Calculated properties

crystal	space group	case	theory	result
Ba₃FeWN₅	Pnma, orthorhombic	-	r2SCAN	maximum local magnetic moment 3.19 Bohr magnetons; magnetisation μ0M 0.00 T; energy change from FM to the most stable non-FM ordering -222 meV per magnetic atom
V₄MnNiIrSn	Pmmm, orthorhombic	-	r2SCAN	formation energy -0.27 eV atom⁻¹
MgHfZn2	P3m1	-	r2SCAN	crystal density 7.78 g/cc; E_compound − E_competing phases 23 meV/atom; crystal binding energy relative to isolated atoms 2.95 eV atom⁻¹; density of states at the Fermi energy 0.44 per eV per atom
MnTeO3	Pnma	(001) surface	r2SCAN+U	surface energy per unit area 0.29 J/m^2